{"formula": "RuPt", "sg": "P4/mmm", "case": "neutral point defect V_Pt, supercell of 32 atoms, under platinum-rich conditions", "xc": "SevenNet-0 (machine-learned potential)", "defect formation energy [eV]": 1.45}
{"formula": "Ba2SnSiS6", "sg": "C2", "xc": "PBEsol", "energy of formation [eV/atom]": -1.23}
{"formula": "MgSiPAs", "sg": "I212121", "case": "Te substituting for As, 1 in 10", "xc": "r2SCAN+D3(BJ)+SOC", "substitution energy [eV]": 1.34}
{"formula": "SnPtSe4", "case": "Al substituting for Sn in a sheet, 25% Al", "xc": "WC", "work function [eV]": 5.74}
{"formula": "SrRuIrSi2", "sg": "I-4m2", "case": "(100) face, t_film = 10.4 Å", "xc": "HSE06", "work function [eV]": 3.89}
{"formula": "Rb2Co2NiS4", "sg": "Fmmm", "case": "(110) face, t_film = 7.3 Å", "xc": "vdW-DF2", "calculated band gap [eV]": 0.00}
{"formula": "MgCdZnS3", "sg": "Cm", "xc": "r2SCAN", "energy of formation [eV/atom]": -1.15}
{"formula": "YInO3", "sg": "P63cm", "case": "point defect S_O (site 3 of 4), site fraction 1/18", "xc": "r2SCAN", "substitution energy [eV]": 3.70}
{"formula": "MnPd5As", "sg": "P4/mmm", "case": "point defect Si_As, site fraction 1/4", "xc": "HSE06", "density of states within about 0.4 eV of the Fermi level [states/eV per atom]": 0.242, "spin polarisation near the Fermi level [%]": 17.80, "net spin moment of the cell [μB]": 18.62, "largest spin moment on one atom [μB]": 4.529}
{"formula": "CaTlSbCl6", "sg": "P312", "case": "neutral point defect V_Cl, supercell size: 27 atoms, reference: pure elements", "xc": "MACE-MPA-0 (machine-learned potential)", "defect formation energy [eV]": 2.28}
{"formula": "CoPSe", "sg": "Pbca", "case": "(001) face, t_film = 16.6 Å", "xc": "HSE12", "calculated band gap [eV]": 1.48}
{"formula": "KAt", "sg": "Fm-3m", "case": "(001) face, t_film = 14.4 Å", "xc": "WC", "ionization energy [eV]": 5.49}